GGA-PBEsol gives SrThBr$_{6}$ (R-3) (fixed SrThCl$_{6}$ cell) a minimum optical phonon frequency ω$_{min}$ at the Γ point (imaginary modes negative) of 25.06 cm⁻¹.

SCAN gives Al4N3P (I-42m) (on the lattice of Ga4N3P) a calculated minimum direct band gap of 1.694 eV.

mBEEF predicts that antiperovskite tetramanganese nitride (Pm-3m) (pressure: 12 GPa) has a magnetic moment of 2.70 μ_B/atom. As measured, Mn4N (ε, Pm-3m) at ambient pressure has a saturation moment per atom of 0.228 μB (77 K, magnetic measurement).

HISS predicts that NbPt2 (Immm) (+3% uniaxial strain along [010], other dimensions held) has a minimum optical phonon frequency ω$_{min}$ at the Γ point (imaginary modes negative) of 100.2 cm⁻¹.

HSE06 hybrid DFT gives open-framework silicon (Si24) a calculated band-gap energy of 1.03 eV. Experiment gives it a band gap of 1.3 eV (orthorhombic o-Si24 (CAS zeolite type), quasidirect, approximate).

SevenNet-0 (machine-learned potential) gives TiMo (Amm2) a volume per atom of 16.1 Å³/atom.

GGA-PBEsol predicts that PtCo$_{4}$Pd (P2/m) (fixed MnCo$_{4}$Pd cell) has a minimum optical phonon frequency ω$_{min}$ at the Γ point (imaginary modes negative) of 96.02 cm⁻¹.

r2SCAN meta-GGA gives Al$_{4}$P$_{2}$AsSb (P-4m2) a volume per atom of 23.1 Å³/atom.

SOGGA predicts that ThCr2Si2-type SrCo$_{2}$Si$_{2}$ ((001)-plane biaxial strain: +0.5%) has a DOS within ~0.2 eV of E$_{F}$ of 0.490 states/eV per atom, an E$_{strain}$ of 0.575 meV per atom and a direction-averaged in-plane stress σ$_{ip}$ (positive for tension) of 1.041 GPa.

GGA-PBEsol predicts that RbNa$_{2}$Bi (Fm-3m) has a minimum optical phonon frequency ω$_{min}$ at the Γ point (imaginary modes negative) of 64.49 cm⁻¹.

HSE06 hybrid DFT predicts that tellurium (P3$_{1}$21) has a minimum optical phonon frequency ω$_{min}$ at the Γ point (imaginary modes negative) of 82.92 cm⁻¹.

HSE06 hybrid DFT predicts that TaNi$_{2}$Si$_{2}$ (I4/mmm) has a DOS within ~0.2 eV of E$_{F}$ of 0.260 states/eV per atom.